formula	symmetry	method	single-crystal elastic constant C33 [GPa]	single-crystal elastic constant C44 [GPa]	single-crystal elastic constant C66 [GPa]	observed
rock-salt KBr	Fm-3m	r²SCAN	38.7	5.3	5.3	C44 5.1 GPa (cubic, single crystal, 298 K)
MnP-type CoP	-	DFT-LDA	375	133	138	-
beta-AgI	P63mc	r2SCANh	39.9	4.4	4.7	C33 35.4 GPa (β, single crystal, 298 K, constant electric field), C44 3.73 GPa (β, single crystal, 298 K, constant electric field), C66 3.99 GPa (wurtzite, 298 K)
dreyerite (BiVO4)	-	SCAN	287	36.9	8.7	-
La2Zr2O7	Fd-3m	revTPSS	271	90.1	90.1	-
K2SO4	Pnma	r2SCAN+D4	64.4	15.2	21.7	-
alpha-CsCl	Pm-3m	r2SCAN0	38.0	9.2	9.2	C44 8 GPa (single crystal, 293 K, ultrasonic)
hcp Er	-	r2SCAN+D3	91.9	31.9	30.4	C33 85.54 GPa (hexagonal, single crystal, 298 K), C44 27.4 GPa (hexagonal, single crystal, 298 K)